Simulation summary

Crystal & Symmetry & System & Theory & Remark & Result \\
\hline
Nb2RhAl3 & P63/mmc & neutral Nb vacancy, 36-atom cell & r2SCAN meta-GGA & - & electronic DOS in a window of about ±0.4 eV centered on the Fermi energy 0.570 states/eV per atom \\
hexagonal CuNiCo$_4$ & P$\bar{6}$ & - & DFT (PBEsol) & - & electronic DOS in a window of about ±0.4 eV centered on the Fermi energy 1.028 states/eV per atom; spin polarisation in the vicinity of the Fermi level -65.80 %; largest local spin magnetic moment μ$_{spin}$ 1.675 μ_B \\
trigonal Bi$_2$VZr$_3$Hf$_3$ & P31m & neutral Va$_{Zr}$, 27-atom simulation cell & r2SCAN meta-GGA & doubtful: the average over energy may be far from the value at the Fermi level itself, and can even change the other way & electronic DOS in a window of about ±0.4 eV centered on the Fermi energy 0.763 states/eV per atom \\
LaRh2P2 & Fmmm & As substituting for P (4-fold site), 1 in 12 & HISS & - & electronic DOS in a window of about ±0.4 eV centered on the Fermi energy 0.265 states/eV per atom \\
tetragonal Pd$_{12}$Sc$_3$Sb & P4/mmm & neutral Sc$_{Pd}$ (site 4 of 5), 32-atom simulation cell & r2SCAN meta-GGA & - & electronic DOS in a window of about ±0.4 eV centered on the Fermi energy 0.314 states/eV per atom \\
Ir3B2 & Fdd2 & - & r2SCAN+SOC & - & electronic DOS in a window of about ±0.4 eV centered on the Fermi energy 0.531 states/eV per atom \\
D019 Ir$_3$Mo & - & Fe$_{Ir}$, 1 in every 18 substituted & rev-vdW-DF2 & - & electronic DOS in a window of about ±0.4 eV centered on the Fermi energy 0.640 states/eV per atom; spin polarisation in the vicinity of the Fermi level 2.94 %; net spin magnetisation per cell 0.681 μ_B; largest local spin magnetic moment μ$_{spin}$ 1.055 μ_B \\
MoPt2-type Pt$_2$W & - & Zr$_{W}$, 1 in every 9 substituted & r2SCAN+SOC & - & electronic DOS in a window of about ±0.4 eV centered on the Fermi energy 0.480 states/eV per atom \\
monoclinic Sc$_8$Se$_3$S$_4$ & C2/m & neutral Vac$_{Sc}$ (next to 3 S and 2 Se), 30-atom simulation cell & r2SCAN+SOC & - & electronic DOS in a window of about ±0.4 eV centered on the Fermi energy 0.483 states/eV per atom \\
monoclinic Co$_2$CuGe$_2$ & P2/c & Al$_{Ge}$ (9-fold site), 1 in every 12 substituted & DFT (PBEsol) & doubtful: it relaxed to a cell whose proportions differ from the given one's by over 8% & electronic DOS in a window of about ±0.4 eV centered on the Fermi energy 0.596 states/eV per atom; spin polarisation in the vicinity of the Fermi level -4.03 %; net spin magnetisation per cell 2.497 μ_B; largest local spin magnetic moment μ$_{spin}$ 0.326 μ_B \\
orthorhombic CuPdHf$_4$ & Cmmm & Fe$_{Cu}$, 1 in every 6 substituted & r2SCAN+rVV10 & - & electronic DOS in a window of about ±0.4 eV centered on the Fermi energy 0.647 states/eV per atom \\
tetragonal ZnIrMg$_6$ & I4/mmm & Cd$_{Zn}$, 1 in every 9 substituted & optB88-vdW & - & electronic DOS in a window of about ±0.4 eV centered on the Fermi energy 0.298 states/eV per atom \\
monoclinic VNb$_5$ & C2/m & Ta$_{Nb}$ (site 3 of 3), 1 in every 20 substituted & r2SCAN meta-GGA & - & electronic DOS in a window of about ±0.4 eV centered on the Fermi energy 1.381 states/eV per atom \\
trigonal Cu$_2$RhMg$_3$ & P$\bar{3}$m1 & neutral O$_{i}$, 36-atom simulation cell & r2SCAN meta-GGA & - & electronic DOS in a window of about ±0.4 eV centered on the Fermi energy 0.362 states/eV per atom \\
tetragonal PdPtSi & P4/nmm & neutral Vac$_{Pd}$, 24-atom simulation cell & HSE06 hybrid DFT & - & electronic DOS in a window of about ±0.4 eV centered on the Fermi energy 0.167 states/eV per atom \\
cubic GdMg$_3$ & Fm$\bar{3}$m & neutral Vac$_{Mg}$ (next to 4 Gd and 4 Mg), 32-atom simulation cell & MS0 & not the ground state & electronic DOS in a window of about ±0.4 eV centered on the Fermi energy 0.515 states/eV per atom; spin polarisation in the vicinity of the Fermi level 3.83 %; largest local spin magnetic moment μ$_{spin}$ 7.101 μ_B \\